First-principles data

Ru(0001) slab carrying a complete H adlayer in the fcc hollows, reaction RuCp2 → C10H9Ru* + H* (by C-H scission; RuCp2 = bis(cyclopentadienyl)ruthenium), lateral cell area: 1.01 nm² by rev-vdW-DF2//r²SCAN+rVV10 (remark: r2SCAN+rVV10 missed its lab check on barriers) => energy barrier with respect to the adsorbed state 1.46 eV, transition-state energy relative to the separated reactants 0.95 eV
a-SiO₂ slab with 4.1 surface OH per nm², reaction O-H* + HfCl4 → O-HfCl3* + HCl at a full inhibitor layer of benzoic acid (bound by PhCOOH + OH* → C7H5O2* + H2O; 3.4 per nm²), less one molecule per cell,, lateral cell area: 1.45 nm² by r²SCAN+rVV10 (remark: one patch of a glass that a learned potential made; the slab has a lower form) => atoms-in-molecules (AIM) charge of the reacting O atom at the transition state -1.51 e, atoms-in-molecules (AIM) charge of the reacting H atom at the transition state 0.42 e, atoms-in-molecules (AIM) charge of the reacting Hf atom at the transition state 2.57 e, atoms-in-molecules (AIM) charge of the reacting Cl atom at the transition state -0.41 e
hydroxylated monoclinic HfO2(-111), with 2.3 terminal OH and 2.3 bridging OH per nm², tricarbonyl(trimethylenemethane)ruthenium adsorbed on a full inhibitor layer of (dimethylamino)trimethylsilane (bound by SiMe3(NMe2) + H* → SiC3H9* + C2H7N; 3.1 per nm²), less one molecule per cell,, 1.31 nm² cell by rev-vdW-DF2//r²SCAN+rVV10 (remark: not checked against measurements; the reference layer relaxed to a lower form) => energy of molecular adsorption, with negative values meaning bound -0.31 eV
bare Cu(111) slab, reaction Co(CO)3(NO) → Co(CO)3* + NO* at a full inhibitor layer of aniline (bound by aniline → C6H6N* + ½ H2; 5.4 per nm²), 1.48 nm² supercell, gas pressure 10 Pa by transition-state theory on r²SCAN+rVV10 (remark: not checked against measurements; a structure isn't fully relaxed; a surface atom is drawn up, over an unknown barrier; from a constrained structure, not a true saddle; with estimated vibrations) => log10 A (s⁻¹), reaction from the adsorbed state, 250 °C 12.3, base-10 logarithm of the unimolecular rate constant from the adsorbed state in s⁻¹ at 250 °C -41.7